DFT results

FeV₂(101̄0) in #164 (t_film = 14.0 Å) was studied in HISS, where its calculated band gap equals 0.00 eV. Within GGA-PBEsol, Al₃Cu₂RhScZr₂ in #38 is found to have a calculated band gap of 0.00 eV.